Calculated properties

We ran r2SCAN ΔSCF on r2SCAN+rVV10 geometries on a surface O atom (bonded to Hf, and to Mo of the adsorbate; accepting an H bond from O; 0.3 Å above the adsorbate-free surface's top heavy atom; one of 2 alike) beside the adsorbed product of the step O-H* + O-MoO2Cl* → (O)2MoO2* + HCl (earlier: MoO2Cl2 binds at O-H and loses Cl as HCl) on hydroxylated monoclinic HfO2(-111) surface (2.3 terminal OH/nm², 2.3 bridging OH/nm²) (adsorbate coverage of 0.76 per nm²) (remark: its lab check passed, but had no case like this; the product may have lower forms) and found that its BE(O 1s) relative to E_vac of the surface prior to adsorption (single-line experimental calibration) is 535.25 eV, its O 1s CLS relative to the substrate component is 0.04 eV, its initial-state part of BE(O 1s) − BE(substrate O 1s) is 0.08 eV and its final-state (screening) contribution to the O 1s binding energy shift from the substrate line is -0.04 eV.